DFT results

[r²SCAN] (130)-oriented orthorhombic Hf3Ni2Si3 surface in Cmcm, no spin: WF = 4.3 eV
[r²SCAN+U] monoclinic KFeCr2O8 in C2/m: shear modulus G = 20 GPa, Young's modulus (Y) = 49 GPa
[Meep, on r²SCAN] τ-manganese aluminum in P4/mmm: contrast of the reticle's dense line/space pattern = 93.8 %, best focus (BF) difference between two pitches on the photomask = 8.1 nm
[Boltzmann equation in r²SCAN, with Ac's mass set to 138.9] tetragonal AcCuOS in P4/nmm, temperature: 300, mass of: Ac, mass: 138.9: mean relative phonon linewidth at 300 K (BTE, r2SCAN, one element's mass changed) = 21.3 %
[r²SCAN, for the best-conducting or the mean polarisation] Hf3AlC2 MAX phase (remark: above a zero of ε1 at 1.66 eV that is too damped to count): lowest plasmon excitation energy (polarization-averaged or polarized along the best-conducting direction) = 17.93 eV
[r²SCAN] trigonal FeAs2O6 in P-31m: largest site-resolved magnetic moment = 3.51 μB, volume magnetization μ0M = 0.00 T, energy gain of the FM state over the most stable alternative spin configuration = -3 meV per magnetic atom
[r²SCAN] (110)-oriented monoclinic Sr3Ta2O8 surface in C2/c: ionization energy = 4.7 eV
[r²SCAN+rVV10] hexagonal Ba3AsP2 in P-62m: largest principal value of the r2SCAN BTE lattice thermal conductivity tensor at 300 K = 1.91 W/m-K